Calculated properties

copper(II) telluride (CuTe) (space group P4/nmm) by r²SCAN+rVV10 -> ε″ (interband, 0.5 eV) 30, ε″ (interband, 0.75 eV) 20, ε″ (interband, 1 eV) 22, ε″ (interband, 1.25 eV) 17, ε″ (interband, 1.5 eV) 12, ε″ (interband, 2 eV) 3.7
As5BiY6 (space group C2/m) by HSE06 -> calculated band gap 0.00 eV
Tl2NiPu3O12 (space group C2/m) by r²SCAN shifted to the HSE06 gap -> long-wavelength refractive index 2.36, high-frequency dielectric constant 5.59, 589 nm refractive index 2.70, long-wavelength birefringence 0.056, birefringence (λ = 589 nm) 0.432, lowest photon energy with direct absorption coefficient α_dir ≥ 1 μm⁻¹ 2.15 eV
ordered Mg0.5Cd0.5Se (space group Pc) by r²SCAN+rVV10 -> conduction-band effective mass 0.17 m_0
Cu3Pt4Sb (space group I4/mmm) by r2SCAN -> ε″ (interband, 0.5 eV) 30, ε″ (interband, 0.75 eV) 18, ε″ (interband, 1 eV) 19, ε″ (interband, 1.25 eV) 22, ε″ (interband, 1.5 eV) 21, ε″ (interband, 2 eV) 20
C2ScTe2Zr3 (space group P3m1) by r2SCAN -> CIE 1976 lightness 68, a* value 3, b* 2, chroma C* 3
Sc2PdAu (space group P4/mmm) by r2SCAN -> real part ε_1 of the complex permittivity for 633 nm light -3.9, imaginary relative permittivity (2nk) at 633 nm 4.8
MnRh2Zr3 (space group Cmmm) by r2SCAN -> Drude plasma energy ħΩ_p 4.07 eV, rms electron group velocity at E_F 3.57 ×10⁵ m/s, ρ_0 × λ 11.9 ×10⁻¹⁶ Ω m², lowest plasma frequency ω_p 3.97 eV, largest principal plasma frequency 4.17 eV, ρλ product along the best axis 11.3 ×10⁻¹⁶ Ω m²
HfIn3Zr12 (space group P4/mmm) by r2SCAN -> calculated band gap with SOC 0.00 eV
P2PdS3Sc6 (space group C2/m) by r2SCAN -> average imaginary part of the interband relative permittivity (800–2500 nm) 26
NaLiSn2S4 (space group Fmm2) by r2SCAN -> calculated band gap with SOC 0.00 eV
Rh6TaZr5 (space group C2/m) by r2SCAN -> intensity reflection coefficient at 450 nm 48 %, intensity reflection coefficient at 550 nm 51 %, intensity reflection coefficient at 633 nm 53 %, intensity reflection coefficient at 650 nm 53 %